Computed values

Sr2La3In2TaO12 (P-1, No. 2)
functional: DD-r²SCANH with spin-orbit coupling
computed E_g: 5.48 eV

Sb3TeBr7 (P3m1, No. 156)
functional: vdW-DF3-opt2
computed E_g: 1.56 eV

Ba3Ga3PaGe2O14 (P321, No. 150)
functional: HSE06 hybrid DFT
computed E_g: 5.22 eV

Zr12N16H (P1), no spin
functional: r2SCAN meta-GGA
computed E_g: 0.00 eV